Calculated properties

formula, space group, system, functional, remark, "mean initial-state N 1s binding energy shift of 3 atoms at 2.6 Å from the defect centre, relative to the pristine crystal [eV]", initial-state N 1s core-level binding energy shift relative to the pristine crystal for an atom 3.8 Å from the defect center [eV], "mean initial-state N 1s binding energy shift of 3 atoms at 4.3 Å from the defect centre, relative to the pristine crystal [eV]"
wurtzite GaN, P6_3mc, "Ca–S complex (Ca_Ga–S_N), charge state 0", r2SCAN meta-GGA, such values missed their lab check, -1.14, 0.30, 0.13